{"formula": "TaCr₂MnO₈", "sg": "Cm", "xc": "N12", "magnetic moment per atom [μ_B/atom]": 0.7}
{"formula": "Mn2Co2PdPt5Ni6", "sg": "Fmm2", "xc": "r2SCAN meta-GGA", "magnetic moment per atom [μ_B/atom]": 1.2}
{"formula": "Ta₂WFe", "sg": "P4/mmm", "case": "magnetic moments reversed on every other (001) plane", "xc": "r²SCAN-L", "magnetic moment per atom [μ_B/atom]": 0.0}
{"formula": "K3OsS4", "sg": "I4/mmm", "xc": "r2SCAN meta-GGA", "magnetic moment per atom [μ_B/atom]": 0.1}
{"formula": "Ta₂Mn₃Al", "sg": "Cmmm", "xc": "r2SCAN meta-GGA", "magnetic moment per atom [μ_B/atom]": 0.3}
{"formula": "CoNi₄", "sg": "I4/m", "case": "applied [110]–[001] shear of +1.5%", "xc": "r2SCAN meta-GGA", "magnetic moment per atom [μ_B/atom]": 1.0}
{"formula": "SrV₂MoO₈", "sg": "C2/m", "case": "-1.5% equibiaxial strain in (010)", "xc": "r2SCAN meta-GGA", "magnetic moment per atom [μ_B/atom]": 0.2}
{"formula": "W₂CrMn", "sg": "Fm-3m", "case": "at the lattice parameters of Nb₂CrMn", "xc": "SCAN", "magnetic moment per atom [μ_B/atom]": 0.4}
{"formula": "FeZn", "sg": "P4/mmm", "xc": "r2SCAN meta-GGA", "magnetic moment per atom [μ_B/atom]": 1.3}
{"formula": "HfMn₃Ga₈", "sg": "P3m1", "case": "at 6 gigapascals", "xc": "rSCAN", "magnetic moment per atom [μ_B/atom]": 0.9}
{"formula": "YbMn₂Ge₂", "sg": "I4/mmm", "case": "-0.8% equibiaxial strain in (001)", "xc": "GGA-PBEsol", "remark": "not the ground state; 4f moments left out", "magnetic moment per atom [μ_B/atom]": 0.8}
{"formula": "VGaF₃", "sg": "Pm-3m", "xc": "r²SCAN0", "magnetic moment per atom [μ_B/atom]": 0.0}
{"formula": "MoNi₃", "sg": "R-3m", "case": "at the lattice parameters of MoPd₃", "xc": "r²SCAN+rVV10", "magnetic moment per atom [μ_B/atom]": 0.5}
{"formula": "CsTmS₂", "sg": "P6₃/mmc", "xc": "HSE12s", "magnetic moment per atom [μ_B/atom]": 0.5}
{"formula": "InMgTiCl₆", "sg": "P312", "xc": "vdW-DF-C09", "magnetic moment per atom [μ_B/atom]": 0.1}
{"formula": "Rh2CoPtAl4", "sg": "R-3m", "case": "-1% biaxial strain in the (0001) plane", "xc": "GGA-PBEsol", "magnetic moment per atom [μ_B/atom]": 0.1}
{"formula": "PuSbTe", "sg": "P4/nmm", "xc": "DFT-LDA", "magnetic moment per atom [μ_B/atom]": 1.6}
{"formula": "CoRu₇", "sg": "Fm-3m", "case": "at the lattice parameters of CoNi₇", "xc": "GGA-PBEsol", "magnetic moment per atom [μ_B/atom]": 0.0}
{"formula": "Ta₂MnPd₉", "sg": "I4/mmm", "case": "ordered, space group I4/mmm, 56% unlike pairs", "xc": "r2SCAN meta-GGA", "magnetic moment per atom [μ_B/atom]": 0.4}
{"formula": "Sc₅Co₄Sb", "sg": "P4/mmm", "case": "magnetic moments reversed on every other (110) plane", "xc": "PBEsol+SOC", "remark": "doubtful", "magnetic moment per atom [μ_B/atom]": 0.0}
{"formula": "WRhCoCu", "sg": "F-43m", "case": "at the lattice parameters of NbRhCoCu", "xc": "SCAN", "magnetic moment per atom [μ_B/atom]": 0.3}
{"formula": "PtCoNi₆", "sg": "Pmm2", "xc": "GGA-PBEsol", "magnetic moment per atom [μ_B/atom]": 0.7}
{"formula": "TaRuCoAl", "sg": "Pmmm", "case": "at the lattice parameters of TaRuCoCu", "xc": "HISS", "remark": "doubtful: a missing or small moment may come from starting with too little spin, or none", "magnetic moment per atom [μ_B/atom]": 0.0}
{"formula": "Co₄AuSn₅", "sg": "P4/mmm", "xc": "r2SCAN meta-GGA", "magnetic moment per atom [μ_B/atom]": 0.4}
{"formula": "ZrCr₂Pd₉", "sg": "P4/mmm", "xc": "DFT-LDA", "magnetic moment per atom [μ_B/atom]": 0.4}
{"formula": "Ni₃Co₄Ga", "sg": "P4/mmm", "xc": "WC", "magnetic moment per atom [μ_B/atom]": 0.9}
{"formula": "BaFeS₂O₈", "sg": "P-3m1", "case": "under uniaxial strain of +0.75% in the [0001] direction", "xc": "r²SCAN+rVV10", "magnetic moment per atom [μ_B/atom]": 0.3}
{"formula": "MnPd", "sg": "P4/mmm", "xc": "r²SCAN+rVV10", "magnetic moment per atom [μ_B/atom]": 0.0}
{"formula": "Sr3Fe3Si2NbO14", "sg": "P321", "case": "spins up-up-down", "xc": "GGA-PBEsol", "magnetic moment per atom [μ_B/atom]": 0.2}
{"formula": "Cs₂KVBr₆", "sg": "Fm-3m", "case": "FM state", "xc": "GGA-PBEsol", "magnetic moment per atom [μ_B/atom]": 0.2}
{"formula": "Sr2HfNiO6", "sg": "P4/mmm", "case": "P4/mmm order with 33% unlike pairs", "xc": "MGGAC", "remark": "doubtful", "magnetic moment per atom [μ_B/atom]": 0.0}
{"formula": "MnPdPtO₆", "sg": "P-31m", "xc": "r²SCAN+rVV10", "remark": "not the ground state", "magnetic moment per atom [μ_B/atom]": 0.3}